Calculations on orthorhombic MnPdAu4Ni6 [Pmm2] with BEEF-vdW (remark: doubtful: it includes the strain energy of another functional's geometry) yield an energy of mixing from MnPd5Ni6 and MnAu5Ni6 in the Pmm2 structure of -9.309 meV/atom.